We ran PBE on Tl3GaAl4 [R-3m] (remark: doubtful: it includes the strain energy of another functional's geometry) and found that its alloy formation enthalpy from the R-3m parent compounds GaAl and TlAl is 42.34 meV/atom.